First-principles data

Calculations on CdSiAs₂ (cadmium silicon arsenide) in P3m1, no. 156 with DFT-LDA yield a mass density of 5.125 g/cm³, a mean nearest-neighbor separation of 2.389 angstrom, a lattice constant a of 4.005 angstrom, a unit-cell parameter c of 6.773 angstrom and an average Cd-site bond length (4 nearest neighbors) of 2.533 angstrom. In experiments on CdSiAs2 (chalcopyrite, I-42d), the density is 5.12 g/cm³ (from lattice constants).